We ran PBEsol on randomly distributed Mn_Ru substitutional defects in hexagonal Ru (elemental ruthenium) (space group P6₃/mmc) (3.1 per 100 host sites, ferromagnetic initial configuration) and found that its approximate Ru share of the projected DOS at the Fermi level is 95 % and its approximate Mn share of the projected DOS at the Fermi level is 5 %.
We ran LAK on r2SCAN geometries on an O atom (bonded to 2 Ga and 1 Zn; 3.79 Å from the defect) at an O vacancy with one H 2.2 Å away (charge -1; as H on metal; the missing O was bonded to 2 Ga and 1 Zn; the metals nearest to the vacant site are Ga at 1.2 Å, Zn at 1.9 Å, Ga at 2.4 Å, Ga at 2.7 Å and Zn at 3.1 Å) in amorphous ternary oxide containing gallium and zinc in a mole ratio of 2 to 1 (remark: such values missed their lab check; a learned potential made the glass; metals trap two of the electrons) and found that its ¹⁷O quadrupole coupling C_Q (eQV_zz/h) is 3.59 MHz.
We ran r2SCAN+rVV10 on the reaction SiH2CH3* + H* → SiH2* + CH4(g) (elimination from an adsorbed fragment; the group's CH3 leaves with the other site's H) at two bonded surface atoms (Ge-SiH2CH3 and Ge-H) on otherwise H-terminated Ge(110) (surface supercell of 1.36 nm²) (remark: not checked against measurements) and found that its barrier height with respect to the start of the path is 2.55 eV.
We ran r²SCAN on an O atom (neighbours Ga at 1.81 Å (which has 4 O), Zn at 1.92 Å (4 O), Ga at 1.97 Å (3 O); 3.49 Å from the defect) at an O vacancy with one H 3.1 Å away (charge -1; as H on metal; the missing O was bonded to 3 Ga; the metals nearest to the vacant site are Ga at 1.6 Å, Ga at 2.3 Å, Ga at 2.6 Å, Ga at 3.0 Å and Zn at 3.2 Å) in amorphous InGaZnO_x (In/Ga/Zn molar ratio 1/4/1) (remark: such values missed their lab check; a learned potential made the glass; it may ionize in a larger cell; metals trap two of the electrons, and in HSE06 such forms are almost never as stable as charge +1; includes a lasting rearrangement of the glass; the sign means little, as η is near 1) and found that its ¹⁷O quadrupole coupling C_Q (eQV_zz/h) is 5.54 MHz and its quadrupole asymmetry parameter η is 0.99.
We ran r2SCAN+rVV10 on the ligand transfer F* + BBr3 → Br* + BFBr2, which hands Br to a top Al atom (originally bonded to 2 O and 2 F) on fluorinated α-Al₂O₃(0001), θ(F) = 10.2 nm⁻² (cell area 1.37 nm²) (remark: not checked against measurements; the starting site has a lower form) and found that its pre-reaction adsorption energy, negative for a bound state is -0.57 eV, its energy of the separated products relative to the separated reactants is -0.49 eV, its reaction energy with products still adsorbed, relative to the separated reactants is -0.99 eV and its energy change on desorption of the gaseous product is 0.49 eV.
We ran rev-vdW-DF2 on the band of the symmetric C-H stretch of CH3 bonded to N (one mode per cell) at the reacting site after the step SiMe3(NMe2) → SiMe3* + NMe2* on clean InAs(110) slab (simulation cell of 1.6 nm²) (remark: the product may have lower forms) and found that its mean length of the bonds involved in the stretch is 1.115 angstrom.
When the reaction Ge2H6(g) → GeH3* + GeH3* (dissociative adsorption; GeH3 goes to the Ge atom and GeH3 to the Ga atom) at the two atoms of one dimer (bare Ge and bare Ga) on H/Ge(001)-(2×1), H-covered everywhere but the reaction site (surface supercell of 2.56 nm²) is calculated with transition-state theory on rev-vdW-DF2//r2SCAN+rVV10 (remark: r2SCAN+rVV10 missed its lab check on barriers), the log10(rate/s⁻¹) per free site from the gas at 1 Torr, 300 °C is -0.6, the log10(rate/s⁻¹) per free site from the gas at 1 Torr, 400 °C is -0.2, the log10(rate/s⁻¹) per free site from the gas at 1 Torr, 500 °C is 0.1, the base-10 logarithm of the rate constant (s⁻¹) at 300 °C, with the adsorbed state as the initial state is 6.8, the base-10 logarithm of the rate constant (s⁻¹) at 400 °C, with the adsorbed state as the initial state is 7.7 and the base-10 logarithm of the rate constant (s⁻¹) at 500 °C, with the adsorbed state as the initial state is 8.3.
When a surface Ga atom (bonded to 3 N, and to Cl of the adsorbate; 0.1 Å below the adsorbate-free surface's top heavy atom) beside reacted AlMe2Cl (split into CH3AlCl (on Ga and N) and CH3 (on Ga)) on pristine GaN(10-10) (adsorbed at an areal density of 1.01/nm²) is calculated with HSE06 ΔSCF on r2SCAN+rVV10 geometries (remark: its lab check passed, but had no case like this; its calibration, in a metal, may not carry over; other products may be lower), the Ga 2p3/2 core-level binding energy (CLBE, from the surface's pre-adsorption vacuum level, aligned to one measured peak) is 1122.07 eV.
We ran RPBE//rev-vdW-DF2 on SiH₂Cl₂ adsorbed on Si-terminated IrSi(011) (axes b < a < c) carrying 8.9 preadsorbed Cl per nm² (A = 1.57 nm²) (remark: the same calculation in rev-vdW-DF2 missed its lab check on clean surfaces) and found that its adsorption energy E_ads (negative = bound) is 0.26 eV.
When a Ga–Nb defect pair (GaZr–NbZr) in m-zirconium(IV) oxide (charge -1, spin 1/2, about C1 symmetry, nucleus: O with 1 Nb at 1.99 Å, 1 Zr at 2.03 Å and 1 Ga at 2.09 Å, 1.99 Å from the atom with the most spin) is calculated with DD-PBE0 on HSE06 geometries, the ¹⁷O hyperfine coupling (Axx + Ayy + Azz)/3 is 3.52 MHz, the uniaxial hyperfine constant b of the oxygen-17 nucleus (A∥ = a + 2b) is -2.67 MHz, the electric quadrupole interaction constant eQV_zz/h of O-17 is 1.17 MHz and the spin-up minus spin-down electron count in the atom's Voronoi cell is 0.023 electrons.
When a N–Si defect pair (NO–SiLa) in A-type lanthanum sesquioxide (charge -2, at a 6-fold site of O, C1 but nearly Cs symmetry, atom: the defect's N, with 1 Si, 5 La and 4 O as neighbours) is calculated with r²SCAN, the on-site force constant along the stiffest axis (all other atoms fixed) is 17.7 eV/Å², the intermediate principal value of the onsite force-constant tensor Φii (all other atoms clamped) is 7.61 eV/Å² and the self-force constant along the softest principal axis with the rest of the lattice frozen is 7.32 eV/Å².
When an O atom (bonded to 2 In, 1 Ga and 1 Zn; to 1 In, 1 Ga and 1 Zn without the defect; 2.83 Å from the defect) at an O vacancy holding one H (charge -1; as H on metal; the missing O was bonded to 2 In and 2 Zn; nearest metals Zn at 1.7 Å, In at 2.2 Å, Zn at 2.3 Å, In at 2.6 Å and Zn at 3.7 Å) in amorphous InGaZnO_x (In/Ga/Zn molar ratio 3/1/1) is calculated with r²SCAN (remark: not checked against measurements; a learned potential made the glass; it may ionize in a larger cell; metals trap two of the electrons, and in HSE06 such forms are almost never as stable as charge +1; without the cell's charged background, about 0.2 eV higher per unit of positive charge; with the core hole its sign may differ), the O 1s binding energy shift in the initial-state approximation, relative to the O mean in the pristine film is 0.60 eV and the ΔEB(O 1s, initial state) with respect to the same site in the defect-free cell is 0.60 eV.
We ran r2SCAN ΔSCF on a Be–vacancy defect pair (BeAl–VN) in AlN (aluminium nitride) (charge +2, atom: Al with 4 N at 1.82 to 2.22 Å, 2.6 Å from the defect) (remark: such values missed their lab check, which had only other elements) and found that its Al 2p core-level binding energy shift from the defect-free crystal is 1.35 eV, its initial-state Al 2p binding-energy shift with respect to the pristine crystal is 1.33 eV and its final-state relaxation contribution to the Al 2p BE shift from the perfect-lattice value is 0.02 eV.
When an O atom (neighbours In at 2.05 Å (which has 4 O), Zn at 2.08 Å (5 O), In at 2.20 Å (6 O), In at 2.26 Å (6 O); 1.77 Å from the defect) at an O vacancy (charge +2; the missing O was bonded to 4 In; nearest metals In at 2.0 Å, In at 2.2 Å, In at 2.3 Å, In at 2.3 Å and Ga at 3.4 Å) in amorphous In-Ga-Zn oxide (In:Ga:Zn = 10:1:1) is calculated with r2SCAN ΔSCF (remark: not checked against measurements; a learned potential made the glass; without the cell's charged background, about 0.2 eV higher per unit of positive charge), the ΔBE(O 1s) relative to the O mean in the defect-free film is 0.22 eV.
When an N atom (bonded to 2 H and C; N-C 1.47 Å) of gaseous ethylenediamine (molecule in isolation) is calculated with CCSD(T) with a fixed core hole on r2SCAN+rVV10 geometries, the N 1s chemical shift referenced to the nitrogen atom bonded to 3 H in the free NH₃ molecule is -0.50 eV.
We ran r2SCAN+rVV10 on a shorted FeCAP made of (001)-oriented Pca21 HfO₂ and W(110) electrodes (8 cation planes thick, bcc W strained to fit the film, abrupt single-domain model, polarization counted from cubic fluorite, with 1 O added for each outermost cation at its top interface, polarized toward the top interface) (remark: the same calculation in HSE06 missed its lab check) and found that its electron barrier height for polarization directed away from the interface is 1.77 eV, its Schottky barrier for electrons ΦBn (P toward the contact) is 1.78 eV, its hole barrier Φh at the interface with negative bound polarization charge is 3.17 eV and its hole Schottky barrier height with polarization pointing toward the interface is 3.17 eV.
We ran r2SCAN molecular dynamics on the recoil ejection of GeH from the surface of Si₀.₅Ge₀.₅(100):OH,H with OH at the Si and H at the Ge of each dimer, alternating sides of the row (kick along the outward normal to the group GeH as a whole, which has 2 Ge-Ge and 1 Ge-Si bonds to the surface and whose Ge lies 2.09 Å below the highest atom, 1.22 nm² cell at 0 K, one trajectory after a recoil of 8.068 eV, the departing fragment being the kicked atoms with any ligands that hung on them, less any that have broken away) and found that its decelerating force on the departing fragment at 11.8 fs is 3.10 eV/Å, its decelerating force on the departing fragment at 23.8 fs is 4.07 eV/Å, its decelerating force on the departing fragment at 38.8 fs is 3.46 eV/Å, its decelerating force on the departing fragment at 57.61 fs is 1.88 eV/Å, its decelerating force on the departing fragment at 81.94 fs is 1.12 eV/Å and its decelerating force on the departing fragment at 108.11 fs is 0.94 eV/Å.
We ran optB88-vdW on rev-vdW-DF2 geometries on an ordered monolayer of the phosphonic acid C8H19O3P (R-PO(OH)2 → RPO3H* + ½ H2, R = octyl) on bare Ni(111) surface (areal density 3.21 nm⁻², 1-molecule supercell) (remark: not checked against measurements; noisy by about 0.05 eV) and found that its work function of the bare surface is 5.38 eV.
When interstitial H in amorphous In-Sn-Zn oxide (In:Sn:Zn = 4:1:1) (Fermi level at the conduction band minimum, against ½H2) is calculated with HISS (remark: a learned potential made the glass; the activation energy is too high, to judge by measurements on In-Ga-Zn oxides), the standard deviation over samples of the lowest formation energy plus long-range migration barrier, charge +1 is 0.15 eV.
When an In atom (bonded to 7 O; to 6 O without the defect; 3.76 Å from the defect) at an O vacancy (charge 0; the missing O was bonded to 2 In and 2 Ga; nearest metals Ga at 1.5 Å, Ga at 1.7 Å, In at 2.5 Å, In at 2.7 Å and In at 3.6 Å) in amorphous ternary oxide containing indium and gallium in a mole ratio of 3 to 1 is calculated with HSE06 on r2SCAN geometries (remark: such values missed their lab check, which had only other elements; a learned potential made the glass), the nuclear quadrupole interaction constant C_Q(¹¹⁵In) is 168 MHz.
When Na on Mg's site next to a vacancy of O in MgO (space group Fm-3m) (charge 0, spin 1/2, about C4v symmetry, nucleus: Mg with 5 O at 2.02 to 2.10 Å, 3.13 Å from the atom with the most spin, mean of 4 alike) is calculated with HSE06 (remark: the isotropic part lacks core polarization), the ²⁵Mg isotropic hyperfine coupling constant is -12.2 MHz and the anisotropic ²⁵Mg hyperfine coupling constant b (A∥ = a + 2b) is -1.42 MHz.
When substitutional La at the Hf site in an amorphous HfO₂ stack between TiN(001) electrodes (d = 2.5 Å from the electrode's outermost plane, interface 1, 1 N + 5 O coordination, 8.6×10¹³ cm^-2) is calculated with LAK (remark: one site in one model), the Bader electrons gained by the electrode from the defect is -0.43 and the net Bader charge of the La atom is 2.08 e.
When interstitial Ti diffusion in hexagonal V₂AlC (vanadium aluminium carbide) (space group P6₃/mmc) is calculated with RPBE on r2SCAN geometries (remark: not checked against measurements), the Em in the (001) plane is 1.20 eV, the Em (3D), upper bound is 3.86 eV, the dissolution energy of Ti at the rate-limiting saddle point (reference: bulk titanium) is 4.69 eV, the relative energy of the true interstitial configuration, referenced to the most stable configuration with the atom on a host site is 0.71 eV and the interstitial migration energy Em along a path that never takes a substitutional site is 0.72 eV.
We ran RPBE on r2SCAN geometries on K solute in cubic RuAl (ruthenium monoaluminide) (space group Pm-3m) (rich limits from the elemental reference phases or the onset of spontaneous vacancy formation, neglecting secondary compound phases) (remark: the same calculation in r2SCAN missed its lab check; may not be converged with the cell's size; this route is in doubt) and found that its activation energy for Ru-vacancy-mediated diffusion at equilibrium under Ru-rich conditions, referenced to the most stable site is 3.28 eV and its Q (V_Ru mechanism, equilibrium, Al-rich, from the most stable site) is 2.01 eV.
When thermal ALD of CuAl on Al/Cu-terminated η2-CuAl(001) (axes b < c < a) from Cu(hfac)(cod), then Al(CH3)3 (doses: 10 Pa for 2 s then 100 Pa for 10 s, with 5 s purges, cod: 1,5-cyclooctadiene, hfac: hexafluoroacetylacetonate) is calculated with a mean-field microkinetic model on r2SCAN+rVV10//rev-vdW-DF2 (worse than guessing on published processes) (remark: this model missed its lab check; the precursor already loosens a ligand as it lands; the model has no sink for the precursor's carbon, so any that stays limits growth; saturation is unsure, as dense layers rebuild the surface; the cycles deposit an excess of the co-reactant's metal, with solid C favoured; the co-reactant alone keeps depositing its own metal), the net growth per cycle (GPC) of Al at 400 °C is 69 atoms/nm² and the net growth per cycle (GPC) of Cu at 400 °C is 0.00 atoms/nm².
We ran rev-vdW-DF2 on the dissociation of adsorbed (CH₃)₂NNH₂ into adsorbed CH₃N(CH₂)NH₂ and H on I-precovered Mo(110) (5.3 I atoms per nm²) (A = 1.12 nm²) (remark: this method missed its lab check on clean surfaces' barriers; the barrier may be too high, as the path starts above the reactants' lowest state) and found that its energy barrier for the surface reaction from the adsorbed initial state is 0.86 eV and its transition-state energy relative to that on the clean surface, both referenced to the gas phase is 1.19 eV.
We ran DD-r2SCAN on a Se-site vacancy (VSe) in ZnSe (zinc monoselenide) (total magnetic moment 1 μB for q = +1 and 0 μB for q = 0) (remark: one charge is never the lowest (negative U); one vibration describes it poorly; from an extrapolated curve; such barriers missed their lab check, and real ones can be far lower) and found that its Marcus-theory energy barrier to electron capture, initial charge +1 is 0.02 eV, its height of the crossing point above the initial-state minimum in the configuration coordinate diagram, hole capture at q = 0 is 0.01 eV and its Marcus-theory energy barrier to hole capture, initial charge 0 is 0.00 eV.
When free-standing pristine monolayer 1H-MoTe2 (periodic model of the sheet, 63 atoms per cell) is calculated with HSE06-D3(BJ) on r2SCAN+rVV10 geometries, the theoretical gap between the filled and empty levels at Γ is 1.52 eV.
When single Au atom on freestanding graphene with a H-terminated four-atom hole (one C and its three neighbours), one H on each of 6 rim atoms is calculated with rev-vdW-DF2 on r2SCAN+rVV10 geometries (remark: not checked against measurements; the highest hop lies on one face, not in the crossing), the ΔE‡ for passage through the sheet from the most stable site is 1.28 eV.
We ran r²SCAN on a Si dangling bond (backed by two O and one Si) with added O near the interface of SiO2 on Si(001) (model 2) (depth in a-SiO₂ = 0.9 Å, relative to interface 1) (remark: one site in one model; the defect moves or rebonds away from this site; the site was built around H, so may be tight; a lower structure may be missing; the passivant also bonds to other atoms; not checked against measurements) and found that its binding energy of O relative to a free O atom (positive if bound), charge state +1 before and after binding is 5.63 eV, its dissociation energy to release a free O atom with the Fermi level at the VBM of Si (positive if bound) is 5.63 eV, its binding energy referenced to a single O atom in vacuum (Fermi level midway between the Si VBM and CBM, positive for exothermic binding) is 5.78 eV and its O detachment energy to a free atom (electron chemical potential at the Si conduction band bottom, positive if bound) is 6.21 eV.
When the reaction Si-O + HCl → Si-Cl + H-O of one molecule with one Si-O bond in a-Si₄O₅N₂ (attack at the Si of one SiO3N1 unit, 1.62 Å bond taken as typical, leaving O shared by 2 Si with a bridging angle of 124°) is calculated with r2SCAN+rVV10 (remark: this method missed its lab check on reaction energies; a learned potential made the glass; the attacked bond doesn't fully break), the G(products) − G(reactants) at 25 °C with each gas at 1 bar is 2.14 eV, the G(products) − G(reactants) at 400 °C with each gas at 1 bar is 2.73 eV and the G(products) − G(reactants) at 900 °C with each gas at 1 bar is 3.49 eV.
We ran harmonic transition-state theory on rev-vdW-DF2 on the surface reaction HCOOH* → CHOH* + O* over Rh(211) in the presence of 1.7 adsorbed acac groups per nm² (1.78 nm² cell, acac: acetylacetonate) (remark: this method missed its lab check on clean surfaces' barriers) and found that its log10(k1/s⁻¹), forward step, T = 200 °C is 2.1, its log10(k1/s⁻¹), forward step, T = 300 °C is 3.7, its log10(k1/s⁻¹), forward step, T = 400 °C is 4.9 and its log10 of the reverse reaction rate per site in s⁻¹ at unit coverages and 300 °C is 1.9.